DFT results

Calculations on a 2D sheet of Zr₂TiS₆ in C2/m, No. 12 (2 monolayers) with vdW-DF-cx yield a cleavage energy of 0.38 J/m².
Calculations on Ta₄Co₅IrAl₆ in Fmm2, No. 42 with PBEsol+DMFT yield a largest lasting moment of a d shell in the paramagnet of 0.504 μB, a largest instantaneous moment of a d shell of 1.517 μB and a mass enhancement of the quasiparticles of 1.425.
Calculations on Rh substituting for Mg (4-fold site) in Mg3Nb6O11 in P-3m1 (1 in 6) with r2SCAN yield a net spin moment of the cell of 3 μB.
Calculations on CsSr₂O₆I in R3, No. 146 with PBEsol (remark: doubtful) yield a hole mass (harmonic mean over directions) of 4.170 m_e.